| Crystal | Symmetry | System | Theory | Remark | Result |
|---|---|---|---|---|---|
| Si-I | - | technetium interstitial (Tcᵢ), global-minimum configuration found for each charge state | DFT-HSE06 | - | E(1+/0) - E_VBM 0.62 eV; dε(+1/0)/dP, referenced to the VBM -6 meV/GPa; rate of change with pressure of E_C − E_T for the (+1/0) level -12 meV/GPa |
| Au dissolved interstitially in a-Si:H with 10% H | - | mean over the most stable site of each cell | r2SCAN+rVV10 on r2SCAN geometries | not checked against measurements; a learned potential made the glass | E(1+/1−) - E_VBM 0.44 eV |
| ZrO₂ | Pca2₁, orthorhombic | substitutional lithium on the zirconium site (LiZr) | G0W0@r2SCAN + r2SCAN relaxation energies | a charge may not be stable; the host's gap may be too narrow; the carriers probably lie mostly on the host's atoms; a doubtful quasiparticle; not converged with the cell's size; not checked against measurements | E(0/1−) - E_VBM 0.68 eV |
| bixbyite In2O3 | Ia-3 | Re on In's site, in its lowest form at each charge | DFT-r2SCAN | its two charges lie on unlike sites or axes; not checked against measurements | E(2+/1+) - E_VBM 1.44 eV; dε(+2/+1)/dP, referenced to the VBM -7 meV/GPa; rate of change with pressure of E_C − E_T for the (+2/+1) level 41 meV/GPa |
| ZrHfO₄ | P2₁, monoclinic | substitutional boron on the oxygen site (BO), ordered alloy, substitution at a 2a site surrounded by 2 zirconium, 1 hafnium and 1 oxygen atoms, on average 2.21 Å away | r2SCAN with HSE06 band edges | a charge may not be stable; the host's gap may be too narrow | E(0/1−) - E_VBM 4.01 eV; E_CBM - E(0/1−) 1.69 eV |
| GaInZnO₄ | R3m, rhombohedral | substitutional bismuth on the zinc site (BiZn) | HSE06 + a hydrogenic model with r2SCAN's band mass | spin-orbit coupling matters here, and is left out; the host's gap may be too narrow | E(1+/0) - E_VBM 3.01 eV; E_CBM - E(1+/0) 0.03 eV |
| α-As₂Se₃ | - | substitutional hafnium on the arsenic site (HfAs), occupying 4e with 3 Se neighbours at an average 2.42 Å | DD-RSH-CAM | spin-orbit coupling matters here, and is left out; less sure for a partly filled d or f shell; a charge may not be stable; this method missed its lab check | E(2−/3−) - E_VBM 1.94 eV; E_CBM - E(2−/3−) 0.25 eV |
| nitrogen substituting for oxygen in amorphous indium gallium zinc oxide (In:Ga:Zn = 3:1:1) | - | at an O site with original Zn–O bonds of 2.00 and 2.06 Å and In–O bonds of 2.12 and 2.21 Å | DFT-r2SCAN | a learned potential made the glass; not checked against measurements, and a related check on crystals missed; one site in one model | E(1+/1−) - E_VBM 0.68 eV |
| cubic diamond (C) | - | Mn on C's site, in its lowest form at each charge | DFT-r2SCAN | - | E(0/1−) - E_VBM 2.56 eV; dε(0/-1)/dP, referenced to the VBM 1 meV/GPa; rate of change with pressure of E_C − E_T for the (0/-1) level 4 meV/GPa |
| rhombohedral MoS₂ | - | substitutional boron on the molybdenum site (BMo) | G0W0@r2SCAN + r2SCAN+rVV10 relaxation energies | not converged with the cell's size; not checked against measurements | E(1−/2−) - E_VBM 1.04 eV |
| tetragonal PbTiO3 | P4mm | interstitial F | DD-RSH-CAM | a lower state may be missing; not converged with the cell's size; the guest may have taken a host atom's site; this method missed its lab check | E(2+/1+) - E_VBM 0.32 eV; E_CBM - E(2+/1+) 3.56 eV |
| Mn on W's site beside an adatom of H in free-standing monolayer 2H-WS2 | - | - | r2SCAN+rVV10 + spin-orbit coupling | such values missed their lab check | E(1+/0) - E_VBM 0.20 eV; E_CBM - E(1+/0) 1.51 eV; position of the +1/0 defect transition level relative to E_vac -5.52 eV; E(0/1−) - E_VBM 1.22 eV; E_CBM - E(0/1−) 0.50 eV; position of the 0/-1 defect transition level relative to E_vac -4.51 eV |
| Al₇InN₈ | Cm, monoclinic | substitutional manganese on the aluminum site (MnAl), ordered alloy, Wyckoff position 4b, coordinated by 4 N at an average distance of 1.90 Å | r2SCAN with HSE06 band edges | less sure for a partly filled d or f shell; the host's gap may be too narrow; this method missed its lab check | E(2+/1+) - E_VBM 0.93 eV; E_CBM - E(2+/1+) 3.61 eV; E(1+/0) - E_VBM 1.56 eV; E_CBM - E(1+/0) 2.97 eV; E(0/1−) - E_VBM 2.59 eV; E_CBM - E(0/1−) 1.94 eV |
| added Cu atom in a-GeO₂ | - | mean over the most stable site of each cell | DD-PBE0 on r2SCAN geometries | not checked against measurements; a learned potential made the glass | E(2+/1+) - E_VBM 3.64 eV; E(1+/0) - E_VBM 5.60 eV; E(0/1−) - E_VBM 6.01 eV |
| alpha-quartz SiO₂ | P3₂21, trigonal | gold interstitial (Auᵢ), global-minimum configuration found for each charge state | DD-r2SCAN | not checked against measurements | E(2+/1+) - E_VBM 2.22 eV; dε(+2/+1)/dP, referenced to the VBM 86 meV/GPa; rate of change with pressure of E_C − E_T for the (+2/+1) level 43 meV/GPa |
| zinc blende SiGe | - | substitutional sulfur on the silicon site (SSi), ordered phase of the alloy, minimum-energy defect configuration at each q | DD-r2SCAN | not checked against measurements | E(2+/1+) - E_VBM 0.30 eV; dε(+2/+1)/dP, referenced to the VBM 0 meV/GPa; rate of change with pressure of E_C − E_T for the (+2/+1) level -16 meV/GPa |
| MgO | Fm3̄m, cubic | substitutional antimony on the magnesium site (SbMg) | r2SCAN with HSE06 band edges | an unsure finite-size correction; the host's gap may be too narrow | E(3+/1+) - E_VBM 3.04 eV; E_CBM - E(3+/1+) 3.50 eV |
| rutile GeO2 | P42/mnm | Co on Ge's site, in its lowest form at each charge | DFT-r2SCAN | one charge would lose its carrier to a band; not checked against measurements | E(1−/2−) - E_VBM 2.86 eV; dε(-1/-2)/dP, referenced to the VBM 44 meV/GPa; rate of change with pressure of E_C − E_T for the (-1/-2) level 8 meV/GPa |
| cubic BP | - | substitutional zirconium on the boron site (ZrB) | DD-RSH-CAM | less sure for a partly filled d or f shell; this method missed its lab check | E(1+/0) - E_VBM 1.62 eV; E_CBM - E(1+/0) 0.33 eV |
| beta-Si₃N₄ | - | substitutional germanium on the nitrogen site (GeN), 3-fold Si-coordinated N site, mean distance 1.74 Å, total magnetic moment 1 μB for q = 0 and 0 μB for q = -1, metastable configuration for q = 0 | HISS | one charge is never the lowest (negative U); it has rearranged away from the named sites; this method missed its lab check | E(0/1−) - E_VBM 3.15 eV; E_CBM - E(0/1−) 3.48 eV |
| interstitial Al in OH-containing a-SiO₂ at one OH group per six Si | - | mean over the most stable site of each cell | PBEsol on r2SCAN geometries | not checked against measurements; the glass is a bond-switching model | E(3+/1+) - E_VBM 0.76 eV |
| hexagonal GaN | - | cobalt interstitial (Coᵢ), total magnetic moment 3 μB for q = +2 and 2 μB for q = +1 | DFT-HSE06 | - | E(2+/1+) - E_VBM 1.12 eV; E_CBM - E(2+/1+) 2.09 eV |
| BN | F-43m | F on N's site | DD-RSH-CAM | - | E(2+/1+) - E_VBM 4.36 eV; E_CBM - E(2+/1+) 2.18 eV; E(1+/0) - E_VBM 5.26 eV; E_CBM - E(1+/0) 1.28 eV |
| 3C-SiC | F-43m | W on C's site | DD-RSH-CAM | spin-orbit coupling matters here, and is left out; less sure for a partly filled d or f shell; a charge may not be stable | E(4+/2+) - E_VBM 0.04 eV; E_CBM - E(4+/2+) 2.40 eV |